Computed values

According to GAM, SrSiVBiO$_8$ (space group P3, no. 143) (remark: doubtful: the cell and its end members may not have kept one structure) has an alloy formation enthalpy from the P$\bar{3}$ parent compounds SrSiV$_2$O$_8$ and SrSiBi$_2$O$_8$ of 31.41 meV/atom.